Simulation summary

| Crystal | Symmetry | Theory | Result |
|---|---|---|---|
| Ag9F14O2 | P1, no. 1 | r2SCAN+rVV10 | average Ag Bader charge 1.21 e; average O Bader charge -0.80 e; average F Bader charge -0.66 e |
| Ce5Cr2S12 | C2/m, no. 12 | r²SCAN | average Ce Bader charge 1.98 e; average Cr Bader charge 1.43 e; average S Bader charge -1.06 e |